Computed values

Compound, Case, Method, Remark, Result
isolated slab with 8 metal-atom layers built from bulk ferroelectric Pca21 Hf0.5Zr0.5O2 in the (101) orientation, "P ∥ c, alt. Hf/Zr planes, O swapped for NH on both sides, 3 per side per 37 Å²", HSE06 on r2SCAN+rVV10 geometries, not checked against measurements; includes the effect of the field from its faces' net charge; the bare film is only metastable; it may have no barrier to the lower form; only metastable, "surface functionalization energy per O replaced by NH (from the bare film, reactant NH3, byproduct H2O, negative if downhill) 0.864 eV"
a free-standing (111) film of 6 cation layers cut from polar orthorhombic (Pca21) ZrO2, "polar axis c, with 1 × (OH⁻ added on the positive face and H⁺ added on the negative face) per 46 Å² cell", one-shot HSE06 on r2SCAN+rVV10 orbitals and geometries, not checked against measurements; sensitive to the arrangement of H, "ΔIP vs. bare film (bulk VBM reference, mean of both surfaces) -0.78 eV"
tin adatom on rhodium (110), -, transition-state theory on RPBE with PBEsol's prefactor, "the same calculation in r2SCAN+rVV10 missed its lab check on barriers; the prefactor is assumed, and may be tenfold off", per-path rate constant for adatom exchange with a surface atom at 25 °C 0.026 s⁻¹; per-path rate constant for adatom exchange with a surface atom at 100 °C 15 s⁻¹; per-path rate constant for adatom exchange with a surface atom at 250 °C 22000 s⁻¹; per-path rate constant for adatom exchange with a surface atom at 400 °C 1.3e+06 s⁻¹
"amorphous mixed oxide of indium, gallium and zinc in the atomic proportions 2:1:3", "O atom (bonded to 2 In and 2 Zn; 3.80 Å from the defect) at interstitial H (charge +1; as a hydroxyl; nearest metals Zn at 2.4 Å, Zn at 2.4 Å, In at 2.5 Å, In at 2.6 Å and In at 2.7 Å)", HSE06 on r2SCAN geometries, such values missed their lab check; a learned potential made the glass, ¹⁷O QCC (C_Q) 2.11 MHz
amorphous WO3, "reaction W-O + H2S → W-SH + H-O of one molecule with one W-O bond, mean over 3 typical bonds", r2SCAN+rVV10, "this method missed its lab check on reaction energies; a learned potential made the glass; its cells are open ones, with large voids; the search is unsure in glasses with a metal; at some sites the attacked bond doesn't fully break", reaction energy relative to the gas-phase molecule and the pristine glass (negative = exothermic) -0.09 eV
Ga on Zr's site in amorphous Zr41Si11N48, mean over sites, r²SCAN, not checked against measurements; a learned potential made the glass; sites were chosen for an easy hop of the host's atom, E_m (hop into adjacent Zr vacancy) 0.75 eV
a single Ni adatom at a B step (with a triangular microfacet) of Pd(111), -, r2SCAN+rVV10, this method missed its lab check on barriers; the slab's magnetism may be an artefact, "diffusion barrier for hops on the terrace above the step 0.166 eV; diffusion barrier for hopping along the lower step edge 0.405 eV; activation energy for hopping down over the step edge, starting at the upper edge 0.769 eV; Ehrlich–Schwöbel barrier via hopping (saddle-point energy at the step minus that on the terrace) 0.645 eV; step-descent barrier by exchange, from the upper step edge 0.207 eV; Ehrlich–Schwoebel barrier for exchange (step-descent saddle energy minus terrace saddle energy) 0.083 eV"
transition state of the gas-phase protolysis Ir(hfac)(CO)2 + HCl → IrCl(CO)2 + Hhfac, "singlet path; Hhfac: hexafluoroacetylacetone (enol), hfac: hexafluoroacetylacetonate", ωB97X-D3(BJ), -, Ir···O separation in the bond undergoing cleavage 2.07 Å; Mayer bond order for the Ir-O bond being cleaved 0.46; H···Cl separation in the bond undergoing cleavage 1.31 Å; Mayer bond order for the H-Cl bond being cleaved 0.89; length of the forming Ir–Cl bond 2.53 Å; Mayer's bond order for the nascent iridium-chlorine bond 0.39